Simulation summary

- CoHfSi2Zr (C2/m), (010) facet, t_film = 5.8 Å: HSE06 (remark: doubtful: it includes the strain energy of another functional's geometry) surface energy γ 2.7 J m⁻²
- CeGe3Ir (I4mm), (100) facet, t_film = 8.7 Å: PBEsol surface energy γ 1.1 J m⁻²
- Ag9Cu (P4/m), (110) facet, t_film = 9.0 Å: SCAN+rVV10 (remark: doubtful: it includes the strain energy of another functional's geometry) surface energy γ 1.4 J m⁻²
- YNi4ZnSn2 (R-3m), (11-20) surface, 6.3 Å film: HISS (remark: doubtful: it includes the strain energy of another functional's geometry) surface energy γ 1.4 J m⁻²
- AlCu2 (P-3m1), (10-10) facet, t_film = 3.6 Å: HSE06 (remark: doubtful: it includes the strain energy of another functional's geometry) surface energy γ 1.5 J m⁻²
- Cu2SSeTeZr (C2/m), (001) facet, t_film = 14.0 Å: r2SCAN surface energy γ 0.4 J m⁻²
- AlNbTiW (F-43m), (110) facet, t_film = 6.7 Å: HSE06 (remark: doubtful: it includes the strain energy of another functional's geometry) surface energy γ 2.5 J m⁻²
- AlCaPt (Pnma), (100) facet, t_film = 10.6 Å: PET-OMat-S (machine-learned potential) surface energy γ 1.1 J m⁻²
- La5SSe4 (I4/mmm), (100) facet, t_film = 8.5 Å: PBEsol surface energy γ 1.0 J m⁻²
- BCa2FN2 (Pnma), (001) facet, t_film = 14.9 Å: OFR2 (remark: doubtful: it includes the strain energy of another functional's geometry) surface energy γ 0.9 J m⁻²
- Zr3RhGa5 (P-62m), (10-10) surface, 22.9 Å film: r2SCAN surface energy γ 1.5 J m⁻²
- CrO4Sc (I41/amd), (110) facet, t_film = 9.5 Å: MACE-MPA-0 (machine-learned potential) surface energy γ 0.6 J m⁻²
- Al5Ir4Pt (P4/mmm), (110) facet, t_film = 8.3 Å: LDA (remark: doubtful: it includes the strain energy of another functional's geometry) surface energy γ 2.5 J m⁻²
- NZnZr2 (R-3m), (11-20) facet, t_film = 9.8 Å: PET-OMat-S (machine-learned potential) surface energy γ 1.7 J m⁻²
- AgBaSe3Y (Cmcm), (110) facet, t_film = 4.0 Å: r2SCAN surface energy γ 0.7 J m⁻²
- CdIn4P4Se (R3m), (11-20) surface, 8.4 Å film: r2SCAN surface energy γ 0.6 J m⁻²